GaPd₂Sc₂(100) surface (Immm) (8.5 Å film) was studied in PBEsol, where its theoretical E_gap equals 0.00 eV.

Within r²SCAN, Al₄RhRu₃ (P4/mmm) is found to have a density of states within about 0.2 eV of the Fermi energy of 0.592 states/eV per atom.

Phosphorus-site sulfur (next to 3 P) in P₂Se (P2₁/m) (1 in 16) was studied in r²SCAN+D3(BJ), where its ΔE_sub equals 0.71 eV.

Within mBEEF, a sheet of Zr3S2Se3Te (Cm) (2 layers) is found to have a VBM depth below vacuum of 5.60 eV.

Within r²SCAN, aluminum-site mercury in Al₁₂W (Im3̄) (1 in 24) is found to have a ΔE_sub of 0.91 eV.

AuLa₃Zn₂(110) surface (P4/mmm) (7.9 Å film) was studied in r²SCAN, where its average nearest-neighbor distance ⟨dNN⟩ equals 3.149 angstrom, its film thickness (nucleus to nucleus) equals 5.224 angstrom and its minimum distance between any two atoms equals 3.087 angstrom.

Within SG4, Ru₄ScZr₅(101) surface (P4/mmm) (12.7 Å film) is found to have an E_vac − EF of 3.70 eV.

Ta2MnFe (P4/mmm) was studied in PBEsol+DMFT, where its theoretical E_gap equals 0.00 eV.

Within PBEsol, platinum-site zirconium (next to 3 Pt and 3 Te) in mitrofanovite Pt₃Te₄ (1 in 12) is found to have a ΔE_sub of -0.79 eV.

Within r²SCAN, tungsten-site germanium (5-fold site) in triclinic La₂O₉W₂ (1 in 4) is found to have a total spin moment ms of the cell of 2 μB and a max. atomic spin moment ms of 0.574 μB.

Fe₅Ga(010) surface (C2/m) (8.0 Å film) was studied in PBEsol, where its density of states within about 0.2 eV of the Fermi energy equals 0.874 states/eV per atom, its degree of spin polarisation around EF equals -19.41 % and its max. atomic spin moment ms equals 2.559 μB.

Within HSE06, Ga₃LaNi(100) surface (I4̄m2) (6.3 Å film) (remark: doubtful) is found to have a density of states within about 0.2 eV of the Fermi energy of 0.461 states/eV per atom.

Within PBEsol, a (010)-oriented film of Ni₅Ti (about 10 Å thick, with Pd for the outermost Ni) is found to have an average nearest-neighbor distance ⟨dNN⟩ of 2.478 angstrom, a thickness t measured between outermost atomic centres of 9.176 angstrom and a shortest interatomic distance between a substituted site and the remainder of the film of 2.608 angstrom.

CoCuNiTi (Pmmm) was studied in PBEsol, where its density of states within about 0.4 eV of the Fermi energy equals 0.426 states/eV per atom.

The (11-20) surface of SrY2S3 (P-3m1) (4.0 Å film) was studied in r²SCAN, where its density of states within about 0.2 eV of the Fermi energy equals 0.523 states/eV per atom.

A (010)-oriented film of PdZn₅ (about 12 Å thick, with Cd for the outermost Zn) was studied in r²SCAN, where its E_vac − EF equals 3.86 eV.

Within PBEsol, CCr₂N₃Ti₂(112̄0) surface (R3̄m) (5.9 Å film) (remark: doubtful) is found to have an E_vac − EF of 4.04 eV.

Within r²SCAN, FeMn₂Ni₂Pd(110) surface (P4mm) (7.7 Å film) is found to have a surface energy of 1.88 J/m².

Within v2-sregTM, AuBaIn₃(100) surface (I4mm) (4.7 Å film) is found to have a density of states within about 0.2 eV of the Fermi energy of 0.830 states/eV per atom.

Within MACE-MPA-0+D3(BJ) (machine-learned potential), Ba3Lu2O6 (I4/mmm) (remark: without LO-TO splitting) is found to have a highest-frequency Γ mode without LO–TO splitting of 548 cm⁻¹.

CuGeHf₂(100) surface (P2₁/m) (9.9 Å film) was studied in HSEsol, where its theoretical E_gap equals 0.00 eV.

The (010) surface of InGa3AsSb3 (Cm) (8.3 Å film) was studied in HSE06 (remark: doubtful), where its density of states within about 0.2 eV of the Fermi energy equals 0.259 states/eV per atom.

A neutral nickel vacancy defect in Fe₇Ni (R3̄m) (32-atom cell, Fe-rich) was studied in OFR2 (remark: doubtful: it includes the strain energy of another functional's geometry), where its energy of formation equals 2.16 eV.

AuMn₆NiTa₄ (P3̄m1) was studied in PBEsol, where its average volume per atom equals 13.2 A^3/atom.